Task: estimate the rVV10 result for an In substitutional on Al (InAl) (3-fold site) in IrAl3 (P6_3/mmc) (doped with 16.7% indium).
Answer: density of states within about 0.4 eV of the Fermi level 0.268 states/eV per atom

Q: What does GGA-PBEsol give for a neutral Sr vacancy defect (VSr) (site 3 of 3) in Sr5Ca2 (C2/m) (28-site supercell, μ_Ca at the Ca-rich limit)?
A: The formation energy is 1.1 eV.

Task: estimate the GGA-PBEsol result for indium(III) telluride (In2Te3) (R-3c) (remark: doubtful).
Answer: density of states within about 0.4 eV of the Fermi level 0.273 states/eV per atom

Q: What does PET-MAD-S 1.6 (machine-learned potential) give for MgIrZn2 (I-4m2) (remark: without LO-TO splitting)?
A: The highest zone-center phonon is 320 cm⁻¹.

Q: What does LAK give for KAg3ZrS4 (P-43m)?
A: The volume is 29 Å³ per atom.

Q: What does r²SCAN give for Y4SiPSe2 (P2/m)?
A: The formation energy is -1.8 eV per atom.

Q: What does PBEsol+D3(BJ) give for the neutral Hg self-interstitial (Hg_i) in Cd2HgZn3S6 (Pm) (24-atom supercell, referenced to the pure elements) (remark: doubtful: it includes the strain energy of another functional's geometry)?
A: The formation energy is 2.3 eV.

Q: What does r²SCAN+rVV10 give for TaMoRu3Pt3 (P-6m2)?
A: The density of states within about 0.4 eV of the Fermi level is 0.582 states/eV per atom.

Task: estimate the SevenNet-0 (machine-learned potential) result for a H substitutional on O (HO) in Ba2ZrRuO6 (I4/mmm) (1 out of 18).
Answer: substitution energy 3.5 eV

Task: estimate the GGA-PBEsol result for a neutral Al vacancy defect (VAl) (13-fold site) in CoAl3 (Cmcm) (24-site supercell, μ_Co at the Co-rich limit).
Answer: formation energy 1.4 eV

Q: What does HSE give for a neutral Mo-on-Te antisite (MoTe) (site 1 of 3) in Mo4SSe4Te3 (Cm) (24-atom supercell)?
A: The computed gap between filled and empty levels is 0.087 eV, the net spin moment of the cell is 2 μB and the largest spin moment on one atom is 1.584 μB.

Task: estimate the GGA-PBEsol result for InAl2C (C2/m).
Answer: volume 16 Å³ per atom

Q: What does mTASK give for the (100) surface plane of In2AlNP2 (Imm2) (9.4 Å thick layer)?
A: The ionization energy is 5.1 eV.

Q: What does HSE give for a La substitutional on Y (LaY) in YAl6 (P4/nbm) (1 out of 4)?
A: The substitution energy is -0.2 eV.

Q: What does r²SCAN give for the (010) surface of ZnSiO3 (Pnc2) (14.4 Å film)?
A: The surface energy is 0.9 J/m².

Q: What does r²SCAN+SOC give for VRu2Zn (Fm-3m)?
A: The computed band gap is 0.0 eV.

Task: estimate the GGA-PBEsol result for a Te substitutional on Se (TeSe) (site 2 of 7) in Be3Cd2Zn2Se7 (Cm) (1 out of 21).
Answer: substitution energy 0.5 eV

Task: estimate the r²SCAN result for a neutral Al vacancy defect (VAl) (next to 3 Al, 12 Co and 1 Nb) in NbMoCo8Al2 (P3m1) (36-atom supercell).
Answer: density of states within about 0.4 eV of the Fermi level 0.928 states/eV per atom, spin polarisation near the Fermi level -40.32 % and largest spin moment on one atom 1.840 μB

Task: estimate the SCAN+rVV10 result for the (101) surface plane of Au4Al (I4/m) (11.6 Å thick layer).
Answer: work function 5.1 eV

Q: What does r²SCAN give for Cu2Al3 (Fmmm)?
A: The density is 5.016 g/cm³, the mean distance to the nearest neighbour is 2.605 Å and the mean distance from Cu to its 8 nearest neighbours is 2.606 Å.

Task: estimate the HSE12s result for the (010) surface plane of Zr2CoS4 (Cm) (7.2 Å thick layer).
Answer: magnetic moment 0.1 μB per atom

Q: What does LDA give for MoPtNi2 (I4/mmm)?
A: The density of states within about 0.2 eV of the Fermi level is 0.811 states/eV per atom and the mean Fermi velocity is 3.471 10⁵ m/s.

Task: estimate the v2-sregTM result for TaB (Cmcm).
Answer: density of states within about 0.4 eV of the Fermi level 0.209 states/eV per atom

Task: estimate the HSE result for Pb substituting for Zn in chalcopyrite ZnGeP2 (I-42d) (1 in 8).
Answer: substitution energy 3.2 eV